Q: What does rev-vdW-DF2 give for the band of the Hf-O stretch of OH bonded to two Hf (one mode per cell) at the reacting site after the step O-H* + MoO2Cl2 → O-MoO2Cl* + HCl on amorphous HfO2 with 6.7 OH per nm² (1.2 nm² cell) (remark: one small patch, and a learned potential made the glass; the product may have lower forms)?
A: The mean bond length ⟨r⟩ of the stretching bonds is 2.132 Å.

Task: estimate the RPBE//rev-vdW-DF2 result for (CH3)3CNH2* dissociation to CH3C(CH2)(CH3)NH2* + H* on F/Ru(0001) with 11.8 F atoms/nm² (surface cell area 1.02 nm²) (remark: the barrier may be too high, as the path starts above the reactants' lowest state).
Answer: activation energy from the adsorbed reactant 2.12 eV and transition-state energy relative to that on the clean surface, both referenced to the gas phase 1.04 eV

Q: What does PBEsol ΔSCF on HSE06 geometries give for a Si atom (bonded to 1 H at 1.49 Å and 3 O at 1.62 to 1.64 Å; bonded to the added H; 1.5 Å into the amorphous HfO2 from the SiO2/HfO2 interface nearest the channel's upper face) at an O vacancy with added H (charge +1; at the SiO2/HfO2 interface nearest the channel's upper face) in a stack of La-doped HfO2/SiO2 on Si(001) (remark: atoms' shifts narrowly missed their lab check; one small model of the interface; includes a wider rearrangement of the stack; atoms move off their sites; a final state kept from drawing electrons into an empty level; the frozen core made Si's shifts 12% too large in test molecules; includes this model's interface dipole)?
A: The Si 2p CLS vs. the average BE inside defect-free Si is 2.50 eV, the Si 2p binding energy shift due to initial-state effects, relative to the line averaged over the silicon interior before the defect is introduced is 0.74 eV and the Si 2p BE shift due to core-hole screening, relative to the mean line inside the Si in the absence of the defect is 1.76 eV.

Q: What does HSE06//r2SCAN+rVV10 give for the reaction HCl(g) → HCl(surface, split or whole) on H-terminated diamond(100)-(2×1), one H per dimer atom, after adsorption of 2.0 HCl per nm² (1.01 nm² surface cell) (remark: r2SCAN+rVV10 missed its lab check on metals; a rebuilt layer, which a real surface needn't reach)?
A: The ΔEr averaged over coverage from 0 to this value is 0.59 eV and the coverage-averaged reaction energy, 1.0 nm⁻² → this coverage is -0.12 eV.

Task: estimate the RPBE result for Si GB diffusion in fcc Al (along the Σ7 (321)[-111] symmetric tilt GB) (remark: the same calculation in r2SCAN missed its lab check).
Answer: E_seg relative to the most stable bulk Al site (negative = bound) -0.28 eV

Task: estimate the ωB97X-D3(BJ) result for the transition state of the gas-phase ligand exchange MoCp2Cl2 + BH3 → MoHCp2Cl + BH2Cl (on the singlet potential energy surface).
Answer: imaginary frequency magnitude 509 cm-1 and Hirshfeld group charge Q of the atoms originating from the first reactant 0.43 e

Task: estimate the B3LYP-D4/C-PCM result for the second transition state in the aqueous cleavage of the Nb-N bond of NbO(OH)2-NHNbO(OH)2 (a cluster model of the oxidised surface of a nitride of Nb) by HF with H3O⁺ (3 further explicit waters, etchant at 1 mol/L, its parts already together, a path on which the metal first binds the new group; at this point: Nb-N breaks).
Answer: imaginary frequency magnitude 60 cm-1

Task: estimate the HSE06 result for Cd on Ga's site next to P on N's site in wurtzite GaN (P63mc) (charge 0, spin 1/2, about Cs symmetry, nucleus: Ga with 4 N at 1.93 to 1.95 Å, 4.91 Å from the atom with the most spin, mean of 2 alike) (remark: the isotropic part lacks core polarization).
Answer: ⁶⁹Ga principal hyperfine coupling constant (smallest in magnitude) 6.34 MHz, intermediate-magnitude principal value of the ⁶⁹Ga hyperfine tensor 6.58 MHz and largest-magnitude principal value of the ⁶⁹Ga hyperfine tensor 13.0 MHz

Q: What does HSE06 give for tin incorporated on the indium sublattice next to fluorine at an interstitial site in bixbyite diindium trioxide (Ia-3) (minimum-energy configuration at every charge state) (remark: not checked against measurements)?
A: The ΔE^f (q = 0, hydrostatic, ΔV/V0 = -1.5%) is 66 meV, the ΔE^f (q = 0, hydrostatic, ΔV/V0 = +1.5%) is -64 meV, the ΔEf at -2% biaxial strain in the (001) plane, lowest-energy defect orientation, q = 0 is 107 meV, the ΔEf at +2% biaxial strain in the (001) plane, lowest-energy defect orientation, q = 0 is -77 meV, the formation energy at -1% strain under [110] uniaxial stress relative to the unstrained crystal, charge state 0, energetically most favourable orientation is -18 meV and the formation energy at +1% strain under [110] uniaxial stress relative to the unstrained crystal, charge state 0, energetically most favourable orientation is -47 meV.

Task: estimate the PBEsol (partly with r2SCAN force constants) + T-matrix and Boltzmann transport result for chlorine incorporated on the phosphorus sublattice in zinc-blende gallium monophosphide (F-43m) (charge q = 0, with off-site relaxation of Cl, n_def = 1×10²⁰ cm⁻³) (remark: the same calculation in r2SCAN missed its lab check; rough, as an atom is too loosely held to be harmonic).
Answer: phonon thermal conductivity at 300 K with mean free paths limited to 20 nm by boundary scattering 5.20 W/m-K, phonon thermal conductivity at 300 K with mean free paths limited to 100 nm by boundary scattering 8.93 W/m-K and phonon thermal conductivity at 300 K with mean free paths limited to 1000 nm by boundary scattering 13.2 W/m-K

Task: estimate the optB86b-vdW result for a 5-layer stack of MoS2 in AbA BcB AbA BaB CbC stacking (sites lettered from the bottom, anions in capitals) (remark: not checked against measurements; this method probably binds layers somewhat too strongly).
Answer: interlayer binding energy per unit area per interface 25.26 meV/Å^2

Task: estimate the r²SCAN result for a Zn atom (bonded to 4 O at 1.91 to 2.11 Å) in amorphous oxide of Ga and Zn in the atomic ratio 1:1 (sample 5, generated by quenching, no defect introduced) (remark: such values missed their lab check; a learned potential made the glass).
Answer: ⁶⁷Zn C_Q 33.3 MHz and electric-field-gradient (EFG) asymmetry η 0.46

Q: What does G0W0@ωB97X-D3(BJ)//ωB97X-D3(BJ) give for gaseous pyridazine (remark: not checked against measurements)?
A: The EB of occupied level 11 (numbered from the HOMO, degenerate levels grouped) is 21.5 eV, the EB of occupied level 12 (numbered from the HOMO, degenerate levels grouped) is 21.5 eV, the EB of occupied level 13 (numbered from the HOMO, degenerate levels grouped) is 26.0 eV, the EB of occupied level 14 (numbered from the HOMO, degenerate levels grouped) is 26.1 eV and the EB of occupied level 15 (numbered from the HOMO, degenerate levels grouped) is 31.1 eV.

Q: What does optB86b-vdW on r2SCAN geometries give for Al on Pd's site in Pd2Si (P-62m) (the lowest of the inequivalent sites) (remark: not checked against measurements)?
A: The solution energy of Al relative to bulk Al and bulk Pd is 0.44 eV.

Task: estimate the LAK + Landauer transport result for Zn segregated to the Σ3 (112)[1-10] coherent twin STGB in body-centred cubic W (replacing W, 8.13 solute atoms per nm²) (remark: the same calculation in r2SCAN missed its lab check on pure metals' clean boundaries; may not be converged).
Answer: RA_doped − RA_clean 0.86 fΩ m², Sharvin-corrected specific resistance 1.96 fΩ m², ⟨R⟩, average electron reflection probability 59.0 % and ballistic Landauer conductance per unit area 0.3003 ×10¹⁵ S/m²

Q: What does r²SCAN give for the (01-12) surface plane of TaN (tantalum(III) nitride) (P-6m2) (WC-type structure, 16.3 Å slab, cut between atomic planes 0.42 Å apart, with N outermost on one side and Ta on the other, reconstructed in a cell of 2.94 × 11.69 Å, on the side cut with N outermost, for the Ta atom 0.84 Å below the outermost atom) (remark: r2SCAN probably overstates the clean faces' magnetism)?
A: The Bader effective charge Q is 2.17 e, the closest Ta-N contact is 1.896 Å and the atomic magnetic moment is 0.00 Bohr magnetons.